[RPBE ΔSCF on r2SCAN+rVV10 geometries] pristine RuAl (110) facet, surface Ru atom (bonded to 6 Al and 4 Ru, and to O and C of the adsorbate; 0.1 Å above the adsorbate-free surface's top heavy atom; one of 4 alike) beside intact adsorbed Cr(CO)6, coverage = 1.00/nm2 (remark: its lab check passed, but had no case like this; at best metastable, as a reacted form is lower): ΔBE(Ru 3d5/2) vs. the substrate peak = 0.30 eV